With transition-state theory on rev-vdW-DF2//r²SCAN+rVV10, we obtain for the reaction O-H* + Ru(chd)(CO)3 → O-Ru(CO)3(chd·H)* (Ru(chd)(CO)3 = tricarbonyl(1,3-cyclohexadiene)ruthenium) at a full inhibitor layer of butylphosphonic acid (bound by BuPO3H2 + OH* → PC4H10O3* + H2O; 3.4 per nm²), less one molecule per cell, on amorphous SiO2 surface bearing 4.1 OH groups per nm² (A = 1.45 nm², P = 10 Pa) (remark: not checked against measurements; one patch of a glass that a learned potential made; the slab has a lower form; with estimated vibrations) a log10 of the first-order rate constant for reaction of the adsorbed species, in s⁻¹, at 250 °C of -13.0.
With transition-state theory on HSE06-D3(BJ)//r²SCAN+rVV10, we obtain for the reaction [C5H9O2]* + MoCl5 → Cl* + [C5H9O2]MoCl4 at a full inhibitor layer of pivalic acid (bound by tBuCOOH + NH2* → C5H9O2* + NH3; 3.4 per nm²), less one molecule per cell, on amorphous Si3N4 surface with 4.3 NH2 nm⁻² and 4.3 NH nm⁻² (A = 1.16 nm², P = 10 Pa) (remark: not checked against measurements; its edge-sharing tetrahedra may be unusually reactive; its electronic state is in doubt; one patch of a glass that a learned potential made; the slab has a lower form; with estimated vibrations) a log10 of the first-order rate constant for reaction of the adsorbed species, in s⁻¹, at 400 °C of -10.8.